Simulation summary

Compound & Space group & Case & Functional & Remark & Result \\
\hline
Ge3Si & C2/m & +1% uniaxial strain along [100] & Tersoff (force field) & - & strain-induced change in total energy 1.071 meV per atom; tension-positive uniaxial stress 1.564 GPa \\
BaMgAgGa & R3m & ε = +3.6% along [0001], all other strain components zero & PET-OMAD-S (machine-learned potential) & - & strain-induced change in total energy 4.567 meV per atom; tension-positive uniaxial stress 1.459 GPa \\
Hf2Si & I4/mcm & ε = +3% along [100], all other strain components zero & PET-OMat-S (machine-learned potential) & - & strain-induced change in total energy 11.66 meV per atom; tension-positive uniaxial stress 6.619 GPa \\
CdSnAs2 & Ama2 & biaxial ε_∥ = -0.75%, (001) plane & PET-MAD-S 1.6 (machine-learned potential) & - & strain-induced change in total energy 0.597 meV per atom; mean in-plane stress σ_∥ (positive = tensile) -0.445 GPa \\
Si2CN4 & Aea2 & ε = +1% along [010], all other strain components zero & GFN1-xTB (tight binding) & - & strain-induced change in total energy 1.488 meV per atom; tension-positive uniaxial stress 3.328 GPa \\
laitakarite (Bi4Se3) & R-3m & +2.4% uniaxial strain along [11-20], other dimensions held & vdW-DF3-opt2 & - & strain-induced change in total energy 3.409 meV per atom; tension-positive uniaxial stress 1.745 GPa \\
FeRh4AuGa2 & P4/mmm & +3% biaxial strain in (001), no Poisson relaxation & PET-OMat-S (machine-learned potential) & doubtful: it relaxed to a cell whose proportions differ from the given one's by over 8% & strain-induced change in total energy 28.51 meV per atom; mean in-plane stress σ_∥ (positive = tensile) 9.861 GPa \\
ZrCo5NiGe6 & Cmm2 & biaxial ε_∥ = +1%, (010) plane & MACE-MPA-0 (machine-learned potential) & - & strain-induced change in total energy 2.913 meV per atom; mean in-plane stress σ_∥ (positive = tensile) 3.396 GPa \\
TiPtS2Se2 & P-3m1 & -2.25% biaxial strain in the (11-20) plane & optB88-vdW & - & strain-induced change in total energy 6.213 meV per atom; mean in-plane stress σ_∥ (positive = tensile) -2.184 GPa \\
Cu5AuSn2 & Amm2 & biaxial ε_∥ = -0.75%, (001) plane & SevenNet-l3i5 (machine-learned potential) & - & strain-induced change in total energy 0.341 meV per atom; mean in-plane stress σ_∥ (positive = tensile) -0.463 GPa \\
Cs2NaZnF6 & Fm-3m & -0.5% biaxial strain in the (111) plane & DFT (PBEsol) & - & strain-induced change in total energy 0.186 meV per atom; mean in-plane stress σ_∥ (positive = tensile) -0.379 GPa \\
CaS2C2O6F6 & R-3 & -2.4% biaxial strain in the (0001) plane & PET-OMat-S+D3(BJ) (machine-learned potential) & - & strain-induced change in total energy 0.595 meV per atom; mean in-plane stress σ_∥ (positive = tensile) -0.347 GPa \\
InAlB2P4 & P3m1 & biaxial ε_∥ = -3%, (0001) plane & PET-MAD-S 1.6 (machine-learned potential) & - & strain-induced change in total energy 16.40 meV per atom; mean in-plane stress σ_∥ (positive = tensile) -5.166 GPa \\
Bi2TeO6 & Aea2 & +1.5% biaxial strain in (001), no Poisson relaxation & DFT (r2SCAN) & doubtful & strain-induced change in total energy 4.081 meV per atom \\
B5N3As2 & Cm & +2% biaxial strain in (001), no Poisson relaxation & GFN1-xTB (tight binding) & - & strain-induced change in total energy 12.24 meV per atom; mean in-plane stress σ_∥ (positive = tensile) 10.74 GPa \\
LiH4PCO3 & P2_1/c & uniaxial [010] strain of +2.4% & r²SCAN+D3(BJ)-ATM & - & strain-induced change in total energy 0.569 meV per atom; tension-positive uniaxial stress 0.923 GPa \\